Simulation summary

rev-vdW-DF2 gives O3 adsorbed on bare Ag(111) (coverage 0.87 per nm², intact) a minimum O-Ag distance between adsorbate O and surface Ag of 2.23 Å.